First-principles data

* Mg4Pt2AlGe (space group P-6m2, #187): r2SCAN absorption of a small sphere in water (400 to 700 nm) 16 μm²/μm³, absorption of a small sphere in water (700 to 1350 nm) 4.9 μm²/μm³
* MgNbPd6 (space group P4/mmm, #123): r2SCAN absorption of a small sphere in water (400 to 700 nm) 9.4 μm²/μm³, absorption of a small sphere in water (700 to 1350 nm) 2.6 μm²/μm³
* CaY2Al6 (space group P6/mmm, #191): r2SCAN absorption of a small sphere in water (400 to 700 nm) 13 μm²/μm³, absorption of a small sphere in water (700 to 1350 nm) 6.1 μm²/μm³
* Zr3NbC2N2 (space group R-3m, #166): r2SCAN absorption of a small sphere in water (400 to 700 nm) 33 μm²/μm³, absorption of a small sphere in water (700 to 1350 nm) 3.3 μm²/μm³
* YMg5Rh2 (space group Immm, #71): r2SCAN absorption of a small sphere in water (400 to 700 nm) 22 μm²/μm³, absorption of a small sphere in water (700 to 1350 nm) 3.5 μm²/μm³
* MnRh3Al2 (space group P4/mmm, #123): r2SCAN absorption of a small sphere in water (400 to 700 nm) 18 μm²/μm³, absorption of a small sphere in water (700 to 1350 nm) 5.3 μm²/μm³
* La4SnAsS2 (space group P2/m, #10): r2SCAN+rVV10 absorption of a small sphere in water (400 to 700 nm) 15 μm²/μm³, absorption of a small sphere in water (700 to 1350 nm) 8.9 μm²/μm³
* Pd4Sb (space group I4/m): r2SCAN absorption of a small sphere in water (400 to 700 nm) 22 μm²/μm³, absorption of a small sphere in water (700 to 1350 nm) 5.5 μm²/μm³
* CaLa4Te5 (space group I4/m): r2SCAN+rVV10 absorption of a small sphere in water (400 to 700 nm) 14 μm²/μm³, absorption of a small sphere in water (700 to 1350 nm) 25 μm²/μm³
* LaAuZn2 (space group Amm2, #38): r2SCAN absorption of a small sphere in water (400 to 700 nm) 18 μm²/μm³, absorption of a small sphere in water (700 to 1350 nm) 4.5 μm²/μm³
* filled skutterudite LaCo4P12: r2SCAN absorption of a small sphere in water (400 to 700 nm) 5.4 μm²/μm³, absorption of a small sphere in water (700 to 1350 nm) 7.4 μm²/μm³
* Zr5TiRh6 (space group C2/m): r2SCAN absorption of a small sphere in water (400 to 700 nm) 12 μm²/μm³, absorption of a small sphere in water (700 to 1350 nm) 4.5 μm²/μm³
* Hf4ZnPN2 (space group P-6m2): r2SCAN absorption of a small sphere in water (400 to 700 nm) 16 μm²/μm³, absorption of a small sphere in water (700 to 1350 nm) 4.9 μm²/μm³
* SrPt5As2 (space group Immm, #71): r2SCAN absorption of a small sphere in water (400 to 700 nm) 18 μm²/μm³, absorption of a small sphere in water (700 to 1350 nm) 6.6 μm²/μm³
* La3Y5S8 (space group R-3m): r2SCAN absorption of a small sphere in water (400 to 700 nm) 60 μm²/μm³, absorption of a small sphere in water (700 to 1350 nm) 4.3 μm²/μm³
* NbNi4Au (space group F-43m, #216): r2SCAN absorption of a small sphere in water (400 to 700 nm) 12 μm²/μm³, absorption of a small sphere in water (700 to 1350 nm) 3.1 μm²/μm³
* ordered LaSb0.25As0.5P0.25 (space group P2/m, #10): r2SCAN+rVV10 absorption of a small sphere in water (400 to 700 nm) 10 μm²/μm³, absorption of a small sphere in water (700 to 1350 nm) 4.8 μm²/μm³
* Ba3Au4Ga2 (space group C2/m, #12): r2SCAN absorption of a small sphere in water (400 to 700 nm) 36 μm²/μm³, absorption of a small sphere in water (700 to 1350 nm) 7.5 μm²/μm³
* Ta2Ru3Ga (space group P4/mmm, #123): r2SCAN absorption of a small sphere in water (400 to 700 nm) 7.5 μm²/μm³, absorption of a small sphere in water (700 to 1350 nm) 4.6 μm²/μm³
* Sc4MgAg5 (space group P4/mmm, #123): r2SCAN absorption of a small sphere in water (400 to 700 nm) 27 μm²/μm³, absorption of a small sphere in water (700 to 1350 nm) 8.3 μm²/μm³
* Mg2IrAu (space group P4/mmm, #123): r2SCAN absorption of a small sphere in water (400 to 700 nm) 17 μm²/μm³, absorption of a small sphere in water (700 to 1350 nm) 3.7 μm²/μm³
* Ca4Mg3 (space group R-3, #148): r2SCAN absorption of a small sphere in water (400 to 700 nm) 46 μm²/μm³, absorption of a small sphere in water (700 to 1350 nm) 4.6 μm²/μm³
* Nb2Ru5Si (space group Pbam, #55): r2SCAN absorption of a small sphere in water (400 to 700 nm) 6.0 μm²/μm³, absorption of a small sphere in water (700 to 1350 nm) 3.4 μm²/μm³
* FePd6Ag (space group P4/mmm): r2SCAN absorption of a small sphere in water (400 to 700 nm) 15 μm²/μm³, absorption of a small sphere in water (700 to 1350 nm) 3.5 μm²/μm³